First-principles data

Calculations on Li₄ScPd₃ (space group P4mm, no. 99) with DFT-r2SCAN yield a theoretical density of 5.24 g cm⁻³, a decomposition energy ΔEd (compound minus competing phases) of 33 meV atom⁻¹, a cohesive energy of the solid of 3.30 eV/atom and a Fermi-level density of states of 0.30 per eV per atom. With r²SCAN+U with the gap of HSE06, with independent particles, we obtain for NaCr3O8 (space group C2/m) a k_film(193 nm) of 1.09 and a thin-film refractive index (n) at λ = 193 nm of 1.88. Calculations on CaSnO3 (space group Pnma) with HISS yield a HISS-predicted energy gap of 5.19 eV and a computed HISS minimum direct gap minus fundamental gap of 0.02 eV. In experiments on CaSnO3 (Pnma), the optical gap is 4.44 eV (perovskite). Calculations on Th₃PN₃ (space group R3m, no. 160) with DFT-r2SCAN yield a shear elastic modulus of 58 GPa and an elastic modulus of 152 GPa. Calculations on FeN (space group F-43m, no. 216) with DFT-r2SCAN yield an enthalpy of formation of -0.1 eV/atom. Calculations on In₂GeS (space group I-42d, no. 122) with r²SCAN+rVV10 yield a theoretical density of 5.07 g cm⁻³, a decomposition energy ΔEd (compound minus competing phases) of 33 meV atom⁻¹ and a cohesive energy of the solid of 3.43 eV/atom. With DFT-HSE06, we obtain for ordered Mg₀.₈Hg₀.₂S (space group Cmc2₁, no. 36) an enthalpy of formation of -1.3 eV/atom. Calculations on Ta3FeRu2 (space group Cmmm) with Meep, on r²SCAN yield a wire-grid polarizer extinction ratio at 248 nm of 34.5 dB and a WGP transmittance at 248 nm of 48 %.